With DFT (r2SCAN), we obtain for a neutral Nb vacancy defect (Vac_Nb) (next to 12 Fe and 4 Nb) in Fe8Nb3Y (P3m1) (simulation box of 36 atoms) a mean radial shift ⟨Δr⟩ of the defect's first neighbours (negative if inward) of -0.047 angstrom and a displacement d_max of the most displaced host atom of 0.320 angstrom.
With r2SCAN+rVV10+SOC, we obtain for a (100)-oriented Pt2MgCa2 surface (Immm) (4.3 Å thick film) a work function φ of 3.30 eV.
With hybrid DFT (HSE06), we obtain for a (110)-oriented Ir5Mo4Mg surface (P4/mmm) (3.9 Å thick film) (remark: doubtful: it includes the strain energy of another functional's geometry) a surface energy of 3.05 J/m2.
In the lab, undoped As2Te3 (C2/m) shows a band gap of 1.0 eV (298 K). Calculations on Cd substituting for As (6-fold site) in alpha-As2Te3 (C2/m) (1 in 12) with r2SCAN+D3(BJ) yield a theoretical largest E_g near the Fermi energy of 0.655 eV and a theoretical energy gap between occupied and unoccupied states of 0.000 eV.
With hybrid DFT (HSE06), we obtain for Mg4Te3SO16 (P-43m) a theoretical bandgap of 4.82 eV.
Calculations on a neutral B-on-Rh antisite defect (B_Rh) (14-fold site) in CoRh5Mg2B2 (P4/mbm) (40-atom cell, chemical potentials of the pure elements) with MACE-MPA-0 (machine-learned potential) yield an E_form of 1.69 eV.
With hybrid DFT (HSE06), we obtain for the (010) surface of Ca2PF (Pmmn) (10.6 Å film) an IP of 2.44 eV.
With DFT (r2SCAN), we obtain for a (010)-oriented InHg2CuSe4 surface (Cm) (10.5 Å thick film) a surface energy of 0.24 J/m2.